Simulation summary

We ran r²SCAN on hexagonal BaC₆(0001) surface (P6₃/mmc, No. 194) and found that its γ_surf is 0.47 J/m².